With DFT-PBEsol, we obtain for monoclinic Al2FeO6Ru (C2/m) (remark: doubtful) a formation energy of -1.18 eV per atom.
With PW91, we obtain for tetragonal NbO6Pb2Ru (P4/mmm) (remark: doubtful: it includes the strain energy of another functional's geometry) a formation energy of -1.63 eV per atom.
With DFT-PBE, we obtain for monoclinic ordered ZnGa0.5In1.5O4 (Cm) a formation energy of -1.55 eV per atom.
With PBE+U, we obtain for tetragonal ordered Sr1.5Ca0.5MnO4 (P4mm) a formation energy of -2.71 eV per atom.
Calculations on MoRu2Co3 (P3m1) with DFT-PBEsol yield a formation energy of 0.17 eV per atom.
Calculations on CsCdF2I (Pmmm) with TPSS (remark: doubtful: it includes the strain energy of another functional's geometry) yield a formation energy of -1.90 eV per atom.
Calculations on orthorhombic ordered Si0.5Sn0.5 (Imm2) with revPBE yield a formation energy of 0.17 eV per atom.
With MACE-MPA-0 (machine-learned potential), we obtain for hexagonal N2NbTi (P-6m2) a formation energy of -1.43 eV per atom.